Calculated properties

Hf2 In1 O12 Rb4 Sb1 Zr1 [P3m1, No. 156] was studied in r2SCAN, where its binding energy of a hydrogen-like donor equals 56.7 meV, its orbital radius of a hydrogen-like donor equals 8.7 Å and its static permittivity that screens a point charge equals 14.2.

Within r2SCAN, α-PbO2-type GeO2 is found to have a binding energy of a hydrogen-like donor of 22.5 meV, an orbital radius of a hydrogen-like donor of 24.3 Å and a static permittivity that screens a point charge of 13.2.

Zn16In2O19 [Immm] was studied in r2SCAN, where its binding energy of a hydrogen-like donor equals 6.2 meV, its orbital radius of a hydrogen-like donor equals 44.8 Å and its static permittivity that screens a point charge equals 28.1.

Within r2SCAN+rVV10, In1 Sb1 Te2 Zn2 [Imm2, No. 44] is found to have a binding energy of a hydrogen-like donor of 7.2 meV, an orbital radius of a hydrogen-like donor of 81.0 Å and a static permittivity that screens a point charge of 12.4.

rock-salt CdS was studied in r2SCAN, where its binding energy of a hydrogen-like donor equals 4.5 meV, its orbital radius of a hydrogen-like donor equals 55.4 Å and its static permittivity that screens a point charge equals 29.0.

Cd4 Hg3 S3 Se4 [I-4m2, No. 119] was studied in r2SCAN+rVV10, where its binding energy of a hydrogen-like donor equals 2.9 meV, its orbital radius of a hydrogen-like donor equals 161.0 Å and its static permittivity that screens a point charge equals 15.7.

Within r2SCAN+rVV10, As3 Ga1 In2 Te2 Zn2 [C2, No. 5] is found to have a binding energy of a hydrogen-like donor of 4.4 meV, an orbital radius of a hydrogen-like donor of 121.7 Å and a static permittivity that screens a point charge of 13.3.

Within r2SCAN, Ba3 Ga1 N3 [P6_3/m, No. 176] is found to have a binding energy of a hydrogen-like donor of 12.4 meV, an orbital radius of a hydrogen-like donor of 30.0 Å and a static permittivity that screens a point charge of 19.0.